Calculated properties

According to r²SCAN+rVV10 with HSE06 band edges, P6/mmm TaB2(10-11) on Pbam PbZrO3(100) (remark: this method failed a lab check: a barrier's change between two metals on one substrate) has an n-type Schottky barrier height of 1.49 eV and a p-type Schottky barrier height of 2.04 eV. According to r²SCAN+rVV10 with HSE06 band edges, Pnma BiF3(010) on Cmcm YBO3(100) has a valence band lineup (BiF3 measured from YBO3) of -0.628 eV.